Calculated properties

We ran r2SCAN on Hg4Cd3ZnMg4 (P-43m) (in the Mg4ZnCd3In4 lattice) (remark: without LO-TO splitting) and found that its highest zone-center phonon frequency is 204 cm⁻¹.
We ran PET-OMAD-S+D3(BJ) (machine-learned potential) on Al2Te2ClBr (Cm) (remark: without LO-TO splitting) and found that its highest zone-center phonon frequency is 505 cm⁻¹.
We ran rVV10 on SeO2 (Pmc21) (remark: without LO-TO splitting) and found that its highest zone-center phonon frequency is 856 cm⁻¹.
We ran PBEsol on V4GeSiN2 (P-6m2) (remark: without LO-TO splitting) and found that its highest zone-center phonon frequency is 617 cm⁻¹.
We ran r2SCAN on Ga2BN2P (Imm2) (+2% uniaxial strain along [001]) (remark: without LO-TO splitting) and found that its highest zone-center phonon frequency is 805 cm⁻¹.
When La4Se3O4 (Amm2) is calculated with r2SCAN (remark: without LO-TO splitting), the highest zone-center phonon frequency is 471 cm⁻¹.
We ran HSE06 on Al5CoTaTi (P4/mmm) (remark: not the ground state; without LO-TO splitting) and found that its highest zone-center phonon frequency is 355 cm⁻¹.
When Sc2S (P-3m1) (uniaxial [1-100] strain of +1.2%) is calculated with r2SCAN (remark: without LO-TO splitting), the highest zone-center phonon frequency is 333 cm⁻¹.
When ZnCu6Au (P4/mmm) is calculated with PBEsol (remark: without LO-TO splitting), the highest zone-center phonon frequency is 233 cm⁻¹.
When SnCu2MgTe4 (I-42m) is calculated with PBEsol (remark: without LO-TO splitting), the highest zone-center phonon frequency is 267 cm⁻¹.
When α-GeTe (R3m) (strained +2.25% in shear between [0001] and [1-100]) is calculated with HSE06 (remark: doubtful: the differences between the cells may be largely numerical noise or rounding; without LO-TO splitting), the highest zone-center phonon frequency is 157 cm⁻¹. When unstrained GeTe (rhombohedral, R3m) is measured, the highest zone-centre phonon is 122 cm⁻¹ (A1 mode, Raman).
When Pd7Ga (Fm-3m) is calculated with PBEsol (remark: without LO-TO splitting), the highest zone-center phonon frequency is 250 cm⁻¹.
We ran r²SCAN+D3(BJ) on Zr3S5Te (P3m1) (uniaxial [11-20] strain of +3%, laterally clamped) (remark: without LO-TO splitting) and found that its highest zone-center phonon frequency is 331 cm⁻¹.
We ran CHGNet 0.3.0 (machine-learned potential) on L12 Pd3Ti (uniaxial [111] strain of +3%, laterally clamped) (remark: without LO-TO splitting) and found that its highest zone-center phonon frequency is 158 cm⁻¹.
When Al2InPAs2 (P3m1) (uniaxial [0001] strain of -1%) is calculated with r2SCAN (remark: without LO-TO splitting), the highest zone-center phonon frequency is 428 cm⁻¹.
We ran SevenNet-0 (machine-learned potential) on Bi2Mn2Ba (I4/mmm) (P = 0.5 GPa) (remark: doubtful: it relaxed to a cell whose proportions differ from the given one's by over 8%; without LO-TO splitting) and found that its highest zone-center phonon frequency is 141 cm⁻¹.